First-principles data

Task: estimate the HSE06 on r²SCAN geometries result for an O atom (neighbours Ga at 1.86 Å (which has 5 O), Ga at 1.87 Å (4 O), Ga at 1.88 Å (3 O); 2.85 Å from the defect) at an O vacancy (charge +1; the missing O was bonded to 3 Ga; nearest metals Ga at 1.6 Å, Ga at 2.1 Å, Ga at 2.2 Å, Ga at 3.1 Å and Zn at 3.3 Å) in non-crystalline Ga-Zn oxide of metal composition Ga:Zn = 2:1 (remark: not checked against measurements; a learned potential made the glass; this form is never the stable one in HSE06).
Answer: oxygen-17 isotropic hyperfine coupling (HFC) -53.2 MHz, ¹⁷O hyperfine coupling Axx (smallest-magnitude principal value) -42.2 MHz, ¹⁷O HFC tensor principal value of intermediate magnitude -42.5 MHz and ¹⁷O HFC tensor principal value of greatest magnitude -74.8 MHz